Calculated properties

r2SCAN meta-GGA predicts that a Zn atom (neighbours O at 1.94, 1.97, 2.15 and 2.43 Å; H at 1.66 Å; nearest metal Zn at 2.97 Å; 1.66 Å from the defect) at an O vacancy holding one H (charge -1; as H on metal; the missing O was bonded to 1 In, 1 Ga and 1 Zn; nearest metals In at 2.0 Å, Zn at 2.1 Å, Ga at 2.6 Å, Ga at 3.2 Å and Zn at 3.5 Å) in amorphous In-Ga-Zn oxide (In:Ga:Zn = 1:2:1) (remark: such values missed their lab check; a learned potential made the glass; metals trap two of the electrons, and in HSE06 such forms are almost never as stable as charge +1; includes a lasting rearrangement of the glass) has a C_Q(⁶⁷Zn) of 17.3 MHz and an EFG tensor asymmetry of 0.75.
LAK on r2SCAN geometries predicts that a Zn atom (bonded to 4 O; 3.78 Å from the defect) at an O vacancy (charge 0; the missing O was bonded to 1 In, 1 Ga and 2 Zn; nearest metals In at 1.5 Å, Ga at 1.8 Å, Zn at 1.8 Å, Zn at 2.8 Å and Ga at 3.7 Å) in In-Ga-Zn oxide (amorphous, 2:1:1 metal atomic ratio) (remark: such values missed their lab check; a learned potential made the glass) has a C_Q(⁶⁷Zn) of 12.4 MHz.
r2SCAN meta-GGA gives a Zn atom (bonded to 4 O; 3.59 Å from the defect) at an O vacancy holding one H (charge +1; as H on metal; the missing O was bonded to 2 Ga and 1 Zn; nearest metals Ga at 1.8 Å, Zn at 2.0 Å, Ga at 2.7 Å, Zn at 3.1 Å and Zn at 3.6 Å) in amorphous InGaZnO4 of low density (5.24 g/cm³) (remark: such values missed their lab check; a learned potential made the glass) a C_Q(⁶⁷Zn) of -16.4 MHz and an EFG tensor asymmetry of 0.74.
r2SCAN meta-GGA predicts that a Zn atom (bonded to 4 O at 1.93 to 2.11 Å) (the lower in coupling of 2 such) in amorphous Ga-Zn oxide (Ga:Zn = 1:5) (defect-free, quenched sample 1) (remark: such values missed their lab check; a learned potential made the glass) has a C_Q(⁶⁷Zn) of -21.4 MHz and an EFG tensor asymmetry of 0.77.
HSE06 on r2SCAN geometries predicts that a Zn atom (bonded to 3 O; to 4 O without the defect; 1.77 Å from the defect) at an O vacancy holding one H (charge -1; as H on metal; the missing O was bonded to 1 In and 3 Zn; nearest metals In at 1.4 Å, Zn at 1.8 Å, Zn at 2.1 Å, Zn at 2.7 Å and Zn at 3.3 Å) in amorphous indium-zinc oxide (1:3 In:Zn) (remark: such values missed their lab check; a learned potential made the glass; it may ionize in a larger cell; metals trap two of the electrons, and in HSE06 such forms are almost never as stable as charge +1; the sign means little, as η is near 1) has a C_Q(⁶⁷Zn) of -15.2 MHz.
LAK on r2SCAN geometries predicts that a Zn atom (bonded to 5 O; to 4 O without the defect; 3.00 Å from the defect) at interstitial H (charge -1; as a hydroxyl; nearest metals Zn at 2.6 Å, In at 2.7 Å, In at 2.7 Å, In at 2.8 Å and Zn at 3.0 Å) in In-Ga-Zn oxide (amorphous, 2:1:2 metal atomic ratio) (remark: such values missed their lab check; a learned potential made the glass; metals trap two of the electrons, and in HSE06 such forms are almost never as stable as charge +1; includes a lasting rearrangement of the glass) has a C_Q(⁶⁷Zn) of 29.0 MHz.
r2SCAN meta-GGA predicts that a Zn atom (bonded to 4 O; 3.25 Å from the defect) at an O vacancy holding one H (charge -1; as H on metal; the missing O was bonded to 2 In, 1 Ga and 1 Zn; nearest metals In at 2.1 Å, Zn at 2.1 Å, Ga at 2.1 Å, In at 2.2 Å and Zn at 3.3 Å) in In-Ga-Zn oxide (amorphous, 2:1:3 metal atomic ratio) (remark: such values missed their lab check; a learned potential made the glass; metals trap two of the electrons, and in HSE06 such forms are almost never as stable as charge +1; includes a lasting rearrangement of the glass; the sign means little, as η is near 1) has a C_Q(⁶⁷Zn) of 19.3 MHz and an EFG tensor asymmetry of 0.92.
LAK on r2SCAN geometries gives a Zn atom (bonded to 4 O; to 5 O without the defect; 3.99 Å from the defect) at interstitial H (charge -1; as H on metal; nearest metals Zn at 1.6 Å, In at 1.9 Å, Zn at 2.4 Å, Zn at 2.7 Å and In at 2.8 Å) in amorphous indium-zinc oxide (1:1 In:Zn) (remark: such values missed their lab check; a learned potential made the glass; usually not the lowest form at this charge; the sign means little, as η is near 1) a C_Q(⁶⁷Zn) of 18.5 MHz.
HSE06 on r2SCAN geometries gives a Zn atom (bonded to 5 O; 3.51 Å from the defect) at interstitial H (charge +1; as a hydroxyl; nearest metals Zn at 2.4 Å, Zn at 2.5 Å, Zn at 2.5 Å, Zn at 2.6 Å and Zn at 2.7 Å) in amorphous indium-zinc oxide (1:5 In:Zn) (remark: such values missed their lab check; a learned potential made the glass; includes a lasting rearrangement of the glass; the sign means little, as η is near 1) a C_Q(⁶⁷Zn) of -9.1 MHz.
r2SCAN with semicore states predicts that a Zn atom (bonded to 4 O at 1.94 to 2.08 Å) in In-Ga-Zn oxide (amorphous, 4:2:3 metal atomic ratio) (pristine, quenched model 6) (remark: such values missed their lab check; a learned potential made the glass) has a C_Q(⁶⁷Zn) of -21.7 MHz.
HSE06 on r2SCAN geometries predicts that a Zn atom (bonded to 4 O at 1.93 to 2.01 Å) in In-Ga-Zn oxide (amorphous, 1:3:2 metal atomic ratio) (pristine, quenched model 5) (remark: such values missed their lab check; a learned potential made the glass) has a C_Q(⁶⁷Zn) of 12.5 MHz.
r2SCAN meta-GGA predicts that a Zn atom (bonded to 4 O at 1.87 to 2.11 Å) in amorphous gallium-zinc oxide (1:1 Ga:Zn) (pristine, quenched model 2) (remark: such values missed their lab check; a learned potential made the glass) has a C_Q(⁶⁷Zn) of -24.9 MHz and an EFG tensor asymmetry of 0.61.
HSE06 on r2SCAN geometries predicts that a Zn atom (bonded to 3 O and 1 H; to 4 O without the defect; 1.75 Å from the defect) at interstitial H (charge -1; as H on metal; nearest metals Zn at 1.6 Å, Zn at 1.7 Å, In at 2.6 Å, In at 2.7 Å and In at 3.5 Å) in In-Ga-Zn oxide (amorphous, 3:1:1 metal atomic ratio) (remark: such values missed their lab check; a learned potential made the glass; usually not the lowest form at this charge; includes a lasting rearrangement of the glass; the sign means little, as η is near 1) has a C_Q(⁶⁷Zn) of 29.5 MHz.
HSE06 on r2SCAN geometries gives a Zn atom (bonded to 4 O; 2.48 Å from the defect) at interstitial H (charge +1; as a hydroxyl; nearest metals Zn at 2.5 Å, Zn at 2.7 Å, Zn at 2.8 Å, Ga at 2.8 Å and Ga at 3.1 Å) in amorphous gallium-zinc oxide (1:2 Ga:Zn) (remark: such values missed their lab check; a learned potential made the glass; includes a lasting rearrangement of the glass) a C_Q(⁶⁷Zn) of 16.3 MHz.
LAK on r2SCAN geometries gives a Zn atom (bonded to 4 O at 1.93 to 2.11 Å) in In-Ga-Zn oxide (amorphous, 1:1:2 metal atomic ratio) (pristine, quenched model 1) (remark: such values missed their lab check; a learned potential made the glass) a C_Q(⁶⁷Zn) of 32.1 MHz.
LAK on r2SCAN geometries predicts that a Zn atom (bonded to 4 O; 3.48 Å from the defect) at an O vacancy (charge +2; the missing O was bonded to 1 In, 2 Ga and 1 Zn; nearest metals Zn at 2.3 Å, In at 2.6 Å, Ga at 2.8 Å, Ga at 2.9 Å and Ga at 3.1 Å) in In-Ga-Zn oxide (amorphous, 1:3:6 metal atomic ratio) (remark: such values missed their lab check; a learned potential made the glass) has a C_Q(⁶⁷Zn) of 40.8 MHz.
LAK on r2SCAN geometries gives a Zn atom (bonded to 4 O at 1.96 to 2.09 Å) in amorphous In-Zn oxide (In:Zn = 1:2) (defect-free, quenched sample 1) (remark: such values missed their lab check; a learned potential made the glass) a C_Q(⁶⁷Zn) of 17.1 MHz.
HSE06 on r2SCAN geometries predicts that a Zn atom (bonded to 4 O at 1.98 to 2.14 Å) in In-Ga-Zn oxide (amorphous, 3:1:2 metal atomic ratio) (pristine, quenched model 3) (remark: such values missed their lab check; a learned potential made the glass) has a C_Q(⁶⁷Zn) of 31.3 MHz.
HSE06 on r2SCAN geometries gives a Zn atom (neighbours O at 1.89, 1.90 and 1.90 Å; nearest metal Zn at 3.06 Å; 2.28 Å from the defect) at an O vacancy (charge +2; the missing O was bonded to 2 In and 2 Zn; nearest metals Zn at 2.3 Å, In at 2.6 Å, Zn at 2.8 Å, In at 2.8 Å and Ga at 3.1 Å) in In-Ga-Zn oxide (amorphous, 5:1:3 metal atomic ratio) (remark: such values missed their lab check; a learned potential made the glass; includes a lasting rearrangement of the glass) a C_Q(⁶⁷Zn) of 55.6 MHz and an EFG tensor asymmetry of 0.26.
r2SCAN meta-GGA gives a Zn atom (bonded to 5 O; to 4 O without the defect; 3.84 Å from the defect) at an O vacancy (charge 0; the missing O was bonded to 1 In, 1 Ga and 1 Zn; nearest metals Ga at 1.4 Å, Zn at 1.5 Å, In at 2.8 Å, Ga at 3.3 Å and Zn at 3.5 Å) in In-Ga-Zn oxide (amorphous, 1:1:4 metal atomic ratio) (remark: such values missed their lab check; a learned potential made the glass) a C_Q(⁶⁷Zn) of 15.0 MHz and an EFG tensor asymmetry of 0.61.